First-principles data

- Ti in P6_3/mmc, #194: PBEsol on rescaled r²SCAN geometries bulk density of states at the Fermi level 0.924 states/(eV atom)
- OsAl in Pm-3m, #221: RPBE on rescaled r²SCAN geometries bulk density of states at the Fermi level 0.683 states/(eV atom)